Computed values

## PtPb2O6 (Pnnm, no. 58)
r2SCAN+SOC results
spin-splitting energy ΔE (VB): 0.00 meV
valence-band spin-splitting constant: 0.00 eV Å
conduction-band spin splitting: 0.00 meV
spin-splitting strength α in the conduction band: 0.00 eV Å

## Ag2CaSr (P4/mmm, no. 123)
DFT (r2SCAN) results
λ_dip (reflectance): 630 nm
reflectance at the dip: 44 %